Computed values

Q: What does r2SCAN+rVV10 give for the reaction Hf(NMe2)4 → C8H23HfN4* + H* (by C-H scission; Hf(NMe2)4 = tetrakis(dimethylamido)hafnium) at a full inhibitor layer of hexamethyldisilazane (bound by SiMe3(NHSiMe3) → Si2C6H18N* + ½ H2; 1.9 per nm²) on bare Ru(0001) (1.57 nm² cell) (remark: other bonds change too)?
A: The Bader charge of the reacting Ru atom at the transition state is 0.04 e, the Bader charge of the reacting C atom at the transition state is 0.30 e and the Bader charge of the reacting H atom at the transition state is -0.05 e.